DFT results

| Crystal | System | Functional | Smallest F-C-I angle [degrees] | Largest F-C-I angle [degrees] | I-C-I angle [degrees] |
|---|---|---|---|---|---|
| gaseous CFClI2 | name: chlorofluorodiiodomethane | ωB97X-D3(BJ) | 108 | 109 | 110 |